Calculated properties

Crystal, Symmetry, Case, Method, Remark, Result
hexagonal lanthana, -, "germanium at the lanthanum position complexed with a native oxygen interstitial, in its lowest form at each charge", DD-r²SCAN, not checked against measurements, "relaxation volume (charge -1, Fermi level at the valence band top) 7.0 Å³; relaxation volume (charge -1, Fermi level at the conduction band bottom) 6.5 Å³; slope of the formation energy with tensile biaxial strain in the (001) plane (charge -1, Fermi level at the valence band top) 112 meV/%; slope of the formation energy with tensile strain under uniaxial stress along [100] (charge -1, Fermi level at the valence band top, minimum over orientations) 14 meV/%; slope of the formation energy with tensile strain under uniaxial stress along [100] (charge -1, Fermi level at the valence band top, maximum over orientations) 25 meV/%"
the reaction IrCp(CO)2* → IrCp(CO)* + CO* on Ir(111) precovered with 1.2 (Cp) per nm², -, 1.61 nm² cell, RPBE//rev-vdW-DF2, "an adsorbate's ring lies on the surface, and has nearly left its metal", activation barrier from the adsorbed reactant 0.44 eV
amorphous InGaZnO4, -, "In atom (neighbours O at 2.11, 2.14, 2.23, 2.24, 2.28 and 2.35 Å; nearest metal Ga at 3.03 Å; 5.74 Å from the defect) at an O vacancy with one H 2.5 Å away (charge 0; as H on metal; the missing O was bonded to 2 In and 2 Zn; the metals nearest to the vacant site are In at 2.3 Å, Zn at 2.4 Å, Zn at 2.4 Å, In at 2.8 Å and Zn at 2.9 Å)", LAK on r²SCAN geometries, not checked against measurements; a learned potential made the glass; it may ionize in a larger cell; the isotropic part lacks core polarization; this form is never the stable one in HSE06, isotropic ¹¹⁵In hyperfine coupling 199 MHz; principal ¹¹⁵In hyperfine value (smallest in size) 195 MHz; principal ¹¹⁵In hyperfine value (middle in size) 195 MHz; principal ¹¹⁵In hyperfine value (largest in size) 208 MHz
alpha-Al2O3, R-3c, "Mg on Al's site next to a vacancy of O, net spin 0 μB at charge +1 and 1 μB at charge 0", r2SCAN meta-GGA, such values missed their lab check, "relaxation energy (charge +1, from the geometry of charge 0) 1.54 eV; Huang Rhys factor (charge +1, from the geometry of charge 0) 25; effective phonon energy (charge +1, along the +1/0 configuration coordinate) 55 meV; relaxation energy (charge 0, from the geometry of charge +1) 1.55 eV; Huang Rhys factor (charge 0, from the geometry of charge +1) 24; effective phonon energy (charge 0, along the +1/0 configuration coordinate) 56 meV"
wurtzite AlN co-doped with Li (4.17% of cation sites) and Si (8.33% of cation sites), -, "stress-free, one quasi-random Al42Si4Li2N48 cell, uniform polarization reversal through the layered hexagonal structure", DFT (PBEsol), not checked against measurements, "switching barrier 195.9 meV per formula unit; energy of the reversed state relative to the start, with the dopants left in place -3.0 meV per formula unit; spontaneous polarization (half the charge switched along c) 134.7 μC/cm²"
amorphous SiO2 with 4.1 OH per nm², -, "band of the Si-O stretch of OH bonded to Si (mixed with the motion of the slab's own bonds; the lower in wavenumber of 2 such; 3 modes per cell), 1.5 nm² cell", rev-vdW-DF2, "such values missed their lab check in r2SCAN+rVV10; one small patch, and a learned potential made the glass", harmonic wavenumber (intensity-weighted mean) 908 cm-1
reaction of [ReO₃(OH)(H₂O)] with C₂H₄O₂ in water to give [ReO₃(C₂H₄O₂)(OH)] and H₂O, -, "ligand, in any protonation state: acetate", r²SCAN-D4/SMD//B3LYP-D4 with 12 explicit outer waters, "not checked against measurements, and ωB97M-V/SMD's mean absolute error on binding constants is 2.5 log units; a species may have a lower form", log10 of the equilibrium constant at 25 °C -2.8
MgAl2O4 spinel, Fd-3m, interstitial Zn, r²SCAN with HSE06 band edges, a lower state may be missing; a charge may not be stable; the host's gap may be too narrow, transition level above valence band (0/-2) 7.01 eV; transition level below conduction band (0/-2) 0.18 eV
"Ta-substituted InGaZnO₄ (R3m, 11.1% of the Zn sublattice, 1.4×10²¹ cm⁻³)", -, "crystal with Ga and Zn in separate layers, periodic array of neutral dopants, at the undoped r2SCAN lattice, site symmetry m, no spin-orbit coupling", HSE06 on r²SCAN geometries, "this method missed its lab check; another form is close in energy, and other methods may prefer it", theoretical change in the band gap on doping (between the host-like band edges) -0.131 eV
clean TiO₂-terminated (001) surface of tetragonal SrTiO₃, -, "etch step *TiCl + HCl(g) → *TiCl-Cl + H (on 1 O) (HCl splitting its H-Cl bond; once the site has reacted with 1 HCl), 1.21 nm² cell", r²SCAN+rVV10, other bonds change too; the product isn't quite the equation's, zero-point correction to the reaction energy (from the separated reactants to the product) 0.16 eV
zircon (ZrSiO₄), -, "lanthanum at the zirconium position complexed with an oxygen-site vacancy, charge +2, spin 1/2, about C1 symmetry, nucleus: Si with 4 O at 1.61 to 1.65 Å, 2.89 Å from the atom with the most spin", HSE06 hybrid DFT, the defect's images may have set the spin's place; the isotropic part lacks core polarization, isotropic ²⁹Si hyperfine coupling a 11.9 MHz; axial ²⁹Si hyperfine coupling b (A∥ = a + 2b) -0.53 MHz
hydroxylated m-HfO₂(1̄11) with 2.3 terminal and 2.3 bridging OH groups per nm², -, "band of the O-H stretch of hydrogen-bonded OH bonded to two Hf (the higher in wavenumber of 2 such; one mode per cell) at the reacting site after the step O-H* + MoF6 → O-MoF5* + HF, 1.3 nm² cell", DFT (PBEsol), "not checked against measurements; other bonds also changed, which the equation doesn't show; the product may have lower forms; rough, from few k-points", "infrared intensity (per cell, summed over both in-plane directions) 380 km/mol"
B4 zinc oxide, -, "nitrogen at the oxygen position, neutral, 1 unpaired electron, 1e20 defects/cm³", r²SCAN + T-matrix and Boltzmann transport, this method missed its lab check; leaves out scattering by the defect's spin or reorientation; the change in the bonds probably reaches beyond the atoms calculated; the longest shear waves are probably too slow, mean phonon-defect scattering rate from the force-constant change alone (0.5 THz) 0.049 ns⁻¹; mean phonon-defect scattering rate from the force-constant change alone (1 THz) 0.56 ns⁻¹
amorphous oxide with a metal composition of In:Ga:Zn = 1:2:1, -, "Ga atom (bonded to 4 O; 3.06 Å from the defect) at an O vacancy (charge +2; the missing O was bonded to 1 In, 1 Ga and 1 Zn; nearest metals Zn at 2.4 Å, Ga at 2.8 Å, In at 2.9 Å, Ga at 3.1 Å and Ga at 3.2 Å)", LAK on r²SCAN geometries, "such values missed their lab check; a learned potential made the glass; the sign means little, as η is near 1", quadrupole coupling C_Q of ⁷¹Ga -16.0 MHz
"thermally activated (plasma-free) ALD of Al₃Ti on Al₃Ti(110) with Al termination, half-cycles in the order TiBr₄, Al(CH₃)₃", -, "doses: 10 Pa for 2 s then 100 Pa for 10 s, with 5 s purges", a mean-field microkinetic model on rev-vdW-DF2 (worse than guessing on published processes), "this model missed its lab check; saturation is unsure, as dense layers rebuild the surface; the cycles deposit an excess of the co-reactant's metal, with solid C favoured; the co-reactant alone keeps depositing its own metal; not yet steady", net Al growth per cycle (400 °C) 1.7 atoms/nm²
interstitial boron in the subsurface region of stepped Rh(211), -, "1.4 B atoms/nm², most stable site 2.15 to 4.3 Å deep", BEEF-vdW on rescaled rev-vdW-DF2 geometries, the same calculation in rev-vdW-DF2 missed its lab check on pure metals, "absorption energy (B taken from gaseous BH3 minus 3/2 H2, negative if exothermic) -1.13 eV; energy relative to B on the surface 0.72 eV"
electron-impact dissociative attachment of HfF₄(C₂H₄) gas forming HfF₃(C₂H₄) and F⁻, -, -, CCSD(T)//ωB97X-D3(BJ), not checked against measurements, thermochemical threshold energy at 0 K 2.88 eV
amorphous In-Ga-Zn oxide (In:Ga:Zn = 1:3:2), -, "O atom (of a hydroxyl; neighbours Ga at 2.02 Å (which has 3 O), Zn at 2.03 Å (5 O), Ga at 2.12 Å (5 O); H at 0.997 Å; 1.0 Å from the defect) at interstitial H (charge -1; as a hydroxyl; nearest metals Ga at 2.5 Å, Zn at 2.5 Å, Zn at 2.6 Å, Ga at 2.7 Å and In at 2.9 Å)", HSE06 ΔSCF on r²SCAN geometries, "a learned potential made the glass; metals trap two of the electrons, and in HSE06 such forms are almost never as stable as charge +1; includes a lasting rearrangement of the glass; without the cell's charged background, about 0.2 eV higher per unit of positive charge", core-level O 1s binding-energy shift (relative to its element's mean in the defect-free film) 0.33 eV
Ca at the Σ3 (112)[1-10] symmetric tilt grain boundary in bcc Mo, -, one solute atom per 0.73 nm², RPBE, the same calculation in r2SCAN missed its lab check, segregation energy from a substitutional site in bulk Mo (negative if bound) (most stable site) -0.16 eV
a single W adatom on Al(111) under 3% of biaxial compression, -, -, r²SCAN+rVV10, "this method missed its lab check on metal adatoms; a lower site may have been missed; the adatom is metastable, as it's lower once it enters or rearranges the surface", adsorption energy from the free atom (negative if bound) -4.013 eV
clean Cu(111), -, "surface Cu atom (bonded to 9 Cu, and to B of the adsorbate; level with the adsorbate-free surface's top heavy atom; one of 2 alike) beside the adsorbed product of the step BH3 → BH2* + H*, coverage 1.14 per nm²", r²SCAN ΔSCF on r²SCAN+rVV10 geometries, "its lab check passed, but had no case like this; the product may have lower forms", "core-level Cu 2p3/2 binding energy (from the Fermi level, calibrated to one measured line) 932.83 eV; core-level Cu 2p3/2 binding-energy shift (relative to the substrate's own line) 0.02 eV; initial-state part of the Cu 2p3/2 shift (relative to the substrate's own line) 0.10 eV; final-state (screening) part of the Cu 2p3/2 shift (relative to the substrate's own line) -0.08 eV"
gas-phase abstraction Al(CH3CH(CH3)O)(CH3)2 + NH2 → Al(CH3CH(CH3)O)(CH2)(CH3) + NH3, -, -, PW6B95-D3(BJ)//ωB97X-D3(BJ), the same calculation in ωB97M-V missed its lab check on activation energies, "activation enthalpy at 298 K (from separated reactants, doublet path) -29.3 kJ/mol"
"Ge(100)-(2×1), with one OH and one H on each dimer, and every OH on the same side of the row", -, "surface Ge atom (bonded to 3 Ge, and to C of the adsorbate; 1.6 Å below the adsorbate-free surface's top heavy atom) beside reacted InMe3 (split into C2H6In (on O) and CH3 (on Ge)), coverage 0.78 per nm²", r²SCAN ΔSCF on r²SCAN+rVV10 geometries, "its lab check passed, but had no case like this; a 3p hole stands in for the 3d one; other products may be lower", "core-level Ge 3d5/2 binding energy (from the vacuum level of the adsorbate-free surface, calibrated to one measured line) 34.00 eV; core-level Ge 3d5/2 binding-energy shift (relative to the substrate's own line) 0.16 eV; initial-state part of the Ge 3d5/2 shift (relative to the substrate's own line) 0.00 eV; final-state (screening) part of the Ge 3d5/2 shift (relative to the substrate's own line) 0.16 eV"
SiH₂I₂* → SiHI₂* + H* on the Si-terminated NiSi₂(111) surface with 5.2 CH₂CHCH₂/nm² preadsorbed, -, 1.15 nm² cell, r²SCAN+rVV10//rev-vdW-DF2, "the same calculation in rev-vdW-DF2 missed its lab check on clean surfaces' barriers; the surface itself rearranges; the layer rearranges into a higher form than its reference, and a lower one may exist; the layer has a lower arrangement that the search missed; the search may have missed a lower arrangement of the layer; the barrier may be too low, as DFT didn't follow the whole path", reverse activation barrier from the separately adsorbed products 1.32 eV
bare (110) surface of GaAs, -, "etch step *AsH2 + *AsH → *As + AsH3(g) (AsH3 forming from AsH2 and a neighbouring AsH; once the site has reacted with 3 HBr), 1.35 nm² cell", r²SCAN+rVV10, not checked against measurements; the initial surface may have a lower form; the product's form varies between like surfaces, reverse barrier (from the adsorbed products) 0.16 eV
MgSe₈Zn₇, "F4̄3m, #216", "yttrium at the zinc position, an ordered alloy, on the 4b site with 4 Se neighbours at a mean 2.47 Å", HSE06 hybrid DFT, this method missed its lab check, highest stable charge 1 e; lowest stable charge 0.00 e
cubic Y2O3, Ia-3, "Al on Y's site, charge +2, spin 1, on the Y site with 6 O at a mean 2.28 Å, about C2 symmetry, nucleus: Y with 6 O at 2.22 to 2.48 Å, 2.34 Å from the atom with the most spin, mean of 2 alike", PBEsol on HSE06 geometries, -, net spin on the atom (in its Voronoi cell) -0.006 electrons
bare (010) face of beta-Ga₂O₃, -, "F atom (bonded to Mo, and to Ga of the surface; one of 3 alike) of intact adsorbed MoF6, coverage 0.73 per nm²", r²SCAN on r²SCAN+rVV10 geometries, "the surface is metastable, as it has a lower form; partly dissociated, with a bond stretched by over 18%; at best metastable, as a reacted form is lower; a bond of the surface opens", "Bader charge of F (ground state) -0.70 e; Bader charge of F (with the core hole, counting its charge) -0.01 e; adsorbate's gain of Bader electrons with the core hole (which overstates the charge transfer) 0.23; range of the initial-state F 1s shifts over the like atoms (highest less lowest) 0.10 eV"
"Zr–O bond scission in Zr(OH)F₂-OZr(OH)₃, a molecular model of ZrO₂, via acidic hydrolysis with H₃O⁺ in water", -, "3 further explicit waters, etchant at 1 mol/L, hydrolysis", r²SCAN-D4/SMD//B3LYP-D4, "this method missed its lab check; the change with temperature is unreliable; the metal has fewer neighbors than in many solids, so may react far more easily than its film; the metal may hold too few waters; ωB97M-V's barriers on metals are below measured ones; forms with a further bridge, which can be much lower, were left out", "log10 of the Eyring rate per bond in s⁻¹ (80 °C, 1 mol/L of etchant) 4.7; log10 of the Eyring rate per bond in s⁻¹ (160 °C, 1 mol/L of etchant) 6.2"
amorphous In-Ga-Zn oxide (In:Ga:Zn = 3:1:1), -, "O atom (bonded to 2 In, 1 Ga and 2 Zn at 2.08 to 2.33 Å), defect-free, quenched sample 8", HSE06 on r²SCAN geometries, such values missed their lab check; a learned potential made the glass, quadrupole coupling C_Q of ¹⁷O 2.28 MHz
4H-silicon carbide, -, "titanium at the silicon position complexed with interstitial nitrogen, 4H polytype, charge +2, spin 1/2, on the quasi-cubic site of Si, about Cs symmetry, nucleus: Si with 1 N at 1.83 Å and 3 C at 1.83 to 1.88 Å, 1.83 Å from the atom with the most spin", HSE06 hybrid DFT, the isotropic part lacks core polarization, principal ²⁹Si hyperfine value (smallest in size) 11.8 MHz; principal ²⁹Si hyperfine value (middle in size) 11.9 MHz; principal ²⁹Si hyperfine value (largest in size) 12.4 MHz
diamond (carbon), -, "beryllium-vacancy complex, net spin 1 μB at charge -1 and 2 μB at charge -2", HSE06 hybrid DFT, such values missed their lab check, "relaxation energy (charge -1, from the geometry of charge -2) 0.08 eV; Huang Rhys factor (charge -1, from the geometry of charge -2) 1.5; effective phonon energy (charge -1, along the -1/-2 configuration coordinate) 55 meV; relaxation energy (charge -2, from the geometry of charge -1) 0.13 eV; Huang Rhys factor (charge -2, from the geometry of charge -1) 2.1; effective phonon energy (charge -2, along the -1/-2 configuration coordinate) 64 meV"